Computed values

tetragonal AlB<sub>4</sub>N<sub>5</sub> (I-4m2, No. 119) was studied in GFN1-xTB (tight binding) (remark: doubtful), where its directionally averaged hole effective mass (harmonic mean) equals 1.921 m_e.

HfGeO4 (P-4m2) was studied in MS2 (remark: doubtful), where its directionally averaged hole effective mass (harmonic mean) equals 1.553 m_e.

monoclinic As<sub>2</sub>Be (C2/c, No. 15) (under biaxial strain of +1.6% in the (001) plane, other dimensions fixed) was studied in r²SCAN, where its directionally averaged hole effective mass (harmonic mean) equals 0.190 m_e, its energy difference ΔE with respect to the unstrained lattice equals 5.254 meV per atom and its direction-averaged in-plane stress σ<sub>ip</sub> (positive for tension) equals 2.732 GPa.

Within SCAN, pyrochlore scandium pyrosilicate (+4.5% shear, axes [001] and [110]) (remark: doubtful) is found to have a directionally averaged hole effective mass (harmonic mean) of 1.408 m_e.

orthorhombic Ca<sub>2</sub>MoN<sub>4</sub>Sr (Pmn2<sub>1</sub>, No. 31) was studied in r²SCAN (remark: doubtful), where its directionally averaged hole effective mass (harmonic mean) equals 1.794 m_e.

Al2SSe2 (I41md) (at 2 GPa) was studied in GLLB-SC, where its directionally averaged hole effective mass (harmonic mean) equals 0.511 m_e.

Within vdW-DF2, monoclinic C<sub>22</sub>H<sub>18</sub>B<sub>2</sub> (P2<sub>1</sub>/c, No. 14) (under 4 GPa) is found to have a directionally averaged hole effective mass (harmonic mean) of 2.422 m_e.

Within vdW-DF-cx, C5H3IN2O2 (P1) (at 4 GPa) is found to have a directionally averaged hole effective mass (harmonic mean) of 1.179 m_e.

monoclinic Bi<sub>2</sub>IInS<sub>4</sub> (C2/m, No. 12) (under biaxial strain of +3% in the (001) plane) was studied in GGA-PBEsol (remark: doubtful), where its directionally averaged hole effective mass (harmonic mean) equals 0.887 m_e.

Within GLLB-SC, trigonal Al<sub>3</sub>Ga<sub>5</sub>S<sub>3</sub>Se<sub>5</sub> (P3m1, No. 156) (under 6 GPa) is found to have a directionally averaged hole effective mass (harmonic mean) of 0.451 m_e.

O1-nickel(IV) oxide (P-3m1, No. 164) ([0001] axis strained uniaxially by -3%) was studied in HSE06+D3 (remark: doubtful: two programs disagree under rVV10), where its directionally averaged hole effective mass (harmonic mean) equals 1.878 m_e.

Within DFT-LDA, KGaGeO4 (C2) (remark: doubtful) is found to have a directionally averaged hole effective mass (harmonic mean) of 4.891 m_e.

Within GLLB-SC, tetragonal germanium disulphide (I-42d, No. 122) (under biaxial strain of -1% in the (100) plane) is found to have a directionally averaged hole effective mass (harmonic mean) of 0.731 m_e.

scheelite-type barium molybdate(VI) ([100] axis strained uniaxially by +1.5%) was studied in r²SCAN, where its directionally averaged hole effective mass (harmonic mean) equals 3.177 m_e, its energy difference ΔE with respect to the unstrained lattice equals 0.538 meV per atom and its σ<sub>uniaxial</sub> (tensile > 0) equals 0.773 GPa.

Within r²SCAN, tetragonal GePb<sub>4</sub>STe<sub>4</sub> (I4mm, No. 107) is found to have a directionally averaged hole effective mass (harmonic mean) of 0.143 m_e.

Within MS0, SrZn7O8 (P3m1) (on the lattice of CaZn7O8) is found to have a directionally averaged hole effective mass (harmonic mean) of 0.733 m_e.

rhombohedral ordered CdS<sub>0.8</sub>Se<sub>0.2</sub> (R3m, No. 160) (under biaxial strain of +1% in the (0001) plane) was studied in r²SCAN, where its directionally averaged hole effective mass (harmonic mean) equals 0.394 m_e, its energy difference ΔE with respect to the unstrained lattice equals 1.282 meV per atom and its direction-averaged in-plane stress σ<sub>ip</sub> (positive for tension) equals 0.946 GPa.

WTeO6 (P3) was studied in GGA-PBEsol (remark: doubtful: two programs disagree under PBEsol), where its directionally averaged hole effective mass (harmonic mean) equals 4.739 m_e.

Within r²SCAN, tetragonal MgPb<sub>3</sub>S<sub>4</sub> (P4/mmm, No. 123) (under biaxial strain of +2% in the (001) plane) is found to have a directionally averaged hole effective mass (harmonic mean) of 0.161 m_e, an energy difference ΔE with respect to the unstrained lattice of 8.370 meV per atom and a direction-averaged in-plane stress σ<sub>ip</sub> (positive for tension) of 2.603 GPa.

hexagonal cesium dibromoiodate(I) (P6<sub>3</sub>/mmc, No. 194) was studied in mTASK (remark: doubtful), where its directionally averaged hole effective mass (harmonic mean) equals 2.138 m_e.

Within r2SCAN+rVV10, orthorhombic Ba<sub>2</sub>HO<sub>3</sub>V (Immm, No. 71) (remark: doubtful) is found to have a directionally averaged hole effective mass (harmonic mean) of 5.298 m_e.

Within vdW-DF2, C2H6Hg (P21/c) (remark: doubtful) is found to have a directionally averaged hole effective mass (harmonic mean) of 2.300 m_e.

Within AK13, monoclinic tritin tetraoxide (P2<sub>1</sub>/c, No. 14) (uniaxially strained by +1.5% along [001], zero transverse strain) is found to have a directionally averaged hole effective mass (harmonic mean) of 2.766 m_e.

Ba2AuO2F (R-3m) was studied in TASK (remark: doubtful), where its directionally averaged hole effective mass (harmonic mean) equals 4.744 m_e.